{"compound": "amorphous GaZnO_x (Ga/Zn = 2/1)", "system": "O atom (bonded to 2 Ga and 1 Zn at 1.85 to 2.00 Å) (the higher in coupling of 2 such), non-defective cell, melt-quench realization 8", "method": "HSE06 on r2SCAN geometries", "remark": "such values missed their lab check; a learned potential made the glass", "¹⁷O quadrupole coupling constant (C_Q) [MHz]": 6.12}
{"compound": "In-Ga-Zn oxide (amorphous, 3:2:1 metal atomic ratio)", "system": "O atom (bonded to 2 Ga and 1 Zn; 3.67 Å from the defect) at interstitial H (charge +1; as a hydroxyl; nearest metals Ga at 2.4 Å, Zn at 2.5 Å, Ga at 2.8 Å, Zn at 2.9 Å and Ga at 3.1 Å)", "method": "LAK on r2SCAN geometries", "remark": "such values missed their lab check; a learned potential made the glass", "¹⁷O quadrupole coupling constant (C_Q) [MHz]": 5.13}
{"compound": "amorphous In-Ga oxide (In:Ga = 1:1)", "system": "O atom (bonded to 3 Ga; 3.91 Å from the defect) at an O vacancy holding one H (charge +1; as H on metal; the missing O was bonded to 2 In and 2 Ga; nearest metals Ga at 2.1 Å, In at 2.2 Å, Ga at 2.4 Å, In at 2.9 Å and In at 3.4 Å)", "method": "LAK on r2SCAN geometries", "remark": "such values missed their lab check; a learned potential made the glass; the structure isn't a minimum in HSE06", "¹⁷O quadrupole coupling constant (C_Q) [MHz]": 4.54}
{"compound": "In-Ga-Zn oxide (amorphous, 2:3:1 metal atomic ratio)", "system": "O atom (bonded to 2 In and 2 Ga; 3.49 Å from the defect) at an O vacancy holding one H (charge -1; as H on metal; the missing O was bonded to 2 In, 1 Ga and 1 Zn; nearest metals In at 1.7 Å, Zn at 2.2 Å, Ga at 2.3 Å, In at 3.1 Å and Ga at 3.4 Å)", "method": "HSE06 on r2SCAN geometries", "remark": "such values missed their lab check; a learned potential made the glass; it may ionize in a larger cell; metals trap two of the electrons, and in HSE06 such forms are almost never as stable as charge +1", "¹⁷O quadrupole coupling constant (C_Q) [MHz]": 3.75}
{"compound": "amorphous InZnO_x (In/Zn = 1/5)", "system": "O atom (bonded to 3 In and 1 Zn; 3.78 Å from the defect) at interstitial H (charge +1; as a hydroxyl; nearest metals Zn at 2.4 Å, Zn at 2.5 Å, Zn at 2.5 Å, Zn at 2.6 Å and Zn at 2.6 Å)", "method": "HSE06 on r2SCAN geometries", "remark": "such values missed their lab check; a learned potential made the glass; includes a lasting rearrangement of the glass; the sign means little, as η is near 1", "¹⁷O quadrupole coupling constant (C_Q) [MHz]": -2.75}
{"compound": "amorphous InZnO_x (In/Zn = 2/1)", "system": "O atom (bonded to 3 In; 3.06 Å from the defect) at an O vacancy holding one H (charge -1; as H on metal; the missing O was bonded to 3 In; nearest metals In at 1.7 Å, In at 1.9 Å, In at 2.2 Å, In at 3.3 Å and In at 3.7 Å)", "method": "DFT-r2SCAN", "remark": "such values missed their lab check; a learned potential made the glass; it may ionize in a larger cell; metals trap two of the electrons, and in HSE06 such forms are almost never as stable as charge +1", "¹⁷O quadrupole coupling constant (C_Q) [MHz]": -4.01, "asymmetry η_Q of the quadrupole coupling tensor": 0.40}
{"compound": "amorphous InGaO_x (In/Ga = 2/1)", "system": "O atom (bonded to 1 In and 2 Ga; 3.07 Å from the defect) at an O vacancy (charge 0; the missing O was bonded to 2 In and 2 Ga; nearest metals Ga at 1.6 Å, In at 2.1 Å, Ga at 2.2 Å, In at 2.4 Å and Ga at 3.4 Å)", "method": "HSE06 on r2SCAN geometries", "remark": "such values missed their lab check; a learned potential made the glass; the structure isn't a minimum in HSE06", "¹⁷O quadrupole coupling constant (C_Q) [MHz]": 5.28}
{"compound": "amorphous In-Ga-Zn oxide (In:Ga:Zn = 1:3:6)", "system": "O atom (bonded to 3 Zn; 3.46 Å from the defect) at an O vacancy (charge +2; the missing O was bonded to 1 Ga and 3 Zn; nearest metals Ga at 2.0 Å, Zn at 2.1 Å, Zn at 2.7 Å, Zn at 2.8 Å and Ga at 3.4 Å)", "method": "LAK on r2SCAN geometries", "remark": "such values missed their lab check; a learned potential made the glass", "¹⁷O quadrupole coupling constant (C_Q) [MHz]": 3.91}
{"compound": "amorphous InZnO_x (In/Zn = 5/1)", "system": "O atom (bonded to 4 In; 3.05 Å from the defect) at an O vacancy (charge 0; the missing O was bonded to 3 In and 1 Zn; nearest metals In at 2.0 Å, In at 2.2 Å, In at 2.5 Å, Zn at 3.3 Å and In at 3.5 Å)", "method": "HSE06 on r2SCAN geometries", "remark": "such values missed their lab check; a learned potential made the glass; it may ionize in a larger cell", "¹⁷O quadrupole coupling constant (C_Q) [MHz]": 2.11}
{"compound": "amorphous InGaO_x (In/Ga = 1/2)", "system": "O atom (bonded to 1 In and 2 Ga at 1.81 to 2.21 Å), non-defective cell, melt-quench realization 6", "method": "HSE06 on r2SCAN geometries", "remark": "such values missed their lab check; a learned potential made the glass", "¹⁷O quadrupole coupling constant (C_Q) [MHz]": 5.60}
{"compound": "In-Ga-Zn oxide (amorphous, 1:4:1 metal atomic ratio)", "system": "O atom (bonded to 1 In and 2 Ga at 1.84 to 2.15 Å), non-defective cell, melt-quench realization 8", "method": "HSE06 on r2SCAN geometries", "remark": "such values missed their lab check; a learned potential made the glass", "¹⁷O quadrupole coupling constant (C_Q) [MHz]": 6.55}
{"compound": "amorphous Ga-Zn oxide (Ga:Zn = 1:1)", "system": "O atom (bonded to 2 Ga and 1 Zn; 3.98 Å from the defect) at an O vacancy holding one H (charge +1; as H on metal; the missing O was bonded to 2 Ga and 1 Zn; nearest metals Ga at 1.8 Å, Zn at 2.0 Å, Ga at 3.1 Å, Ga at 3.5 Å and Zn at 3.6 Å)", "method": "LAK on r2SCAN geometries", "remark": "such values missed their lab check; a learned potential made the glass", "¹⁷O quadrupole coupling constant (C_Q) [MHz]": 4.55}
{"compound": "amorphous InZnO_x (In/Zn = 1/2)", "system": "O atom (bonded to 2 In and 2 Zn at 1.99 to 2.14 Å), non-defective cell, melt-quench realization 6", "method": "HSE06 on r2SCAN geometries", "remark": "such values missed their lab check; a learned potential made the glass", "¹⁷O quadrupole coupling constant (C_Q) [MHz]": -2.68}
{"compound": "amorphous form of Ga2O3", "system": "O atom (bonded to 3 Ga; 3.23 Å from the defect) at an O vacancy holding one H (charge -1; as H on metal; the missing O was bonded to 3 Ga; nearest metals Ga at 1.4 Å, Ga at 1.7 Å, Ga at 2.1 Å, Ga at 3.1 Å and Ga at 3.5 Å)", "method": "LAK on r2SCAN geometries", "remark": "such values missed their lab check; a learned potential made the glass; metals trap two of the electrons", "¹⁷O quadrupole coupling constant (C_Q) [MHz]": 5.41}
{"compound": "In-Ga-Zn oxide (amorphous, 2:1:3 metal atomic ratio)", "system": "O atom (bonded to 2 In and 2 Zn; 2.67 Å from the defect) at an O vacancy holding two H (charge 0; as two H on metals; the missing O was bonded to 4 In; nearest metals In at 2.2 Å, In at 2.3 Å, In at 2.4 Å, In at 2.8 Å and Zn at 3.0 Å)", "method": "LAK on r2SCAN geometries", "remark": "such values missed their lab check; a learned potential made the glass", "¹⁷O quadrupole coupling constant (C_Q) [MHz]": -1.48}
{"compound": "In-Ga-Zn oxide (amorphous, 1:1:2 metal atomic ratio)", "system": "O atom (bonded to 2 Ga and 1 Zn; 3.39 Å from the defect) at an O vacancy holding two H (charge +2; as one H on metal and a hydroxyl; the missing O was bonded to 1 Ga and 2 Zn; nearest metals Ga at 1.9 Å, Zn at 2.0 Å, Zn at 2.5 Å, Ga at 3.3 Å and Zn at 3.4 Å)", "method": "HSE06 on r2SCAN geometries", "remark": "such values missed their lab check; a learned potential made the glass", "¹⁷O quadrupole coupling constant (C_Q) [MHz]": 4.86}